- Au₄TiMg(0 1 0) slab in Cmmm, t_film = 17.2 Å: WC work function 5.0 eV
- CuAg3Bi2O8 in P-1: DFT-r2SCAN density of states within about 0.4 eV of the Fermi level 0.365 states/eV per atom, energy of mixing from Cu2BiO4 and Ag2BiO4 in the I41/a structure 3.640 meV/atom
- Ni₃Fe₂Mn(0 1 0) slab in Amm2, t_film = 6.9 Å: DFT-r2SCAN calculated band gap 0.0 eV
- WMo3S4Se4 in Pmm2, Bi substituting for Se (next to 3 Mo), 1 in 8: DFT (LDA) (remark: doubtful: the moment doesn't fit the electron count, so bands are partly filled on this k-mesh) net spin moment of the cell 0.691 μB, largest spin moment on one atom 0.132 μB